Computed values

[r²SCAN+rVV10] ScLu2Mg3N3O3 (No. 12) (remark: doubtful: it includes the strain energy of another functional's geometry): excess enthalpy over a mechanical mixture of P4/mmm MgScNO and P4/mmm MgLuNO = 7.745 meV per atom